{"formula": "As₄HfNiPd₃Ti₂", "sg": "Pm", "xc": "DFT-r2SCAN", "mean atomic volume [Å3/atom]": 16.6}
{"formula": "ScPd5", "sg": "Cmmm", "xc": "DFT-r2SCAN", "mean atomic volume [Å3/atom]": 15.4}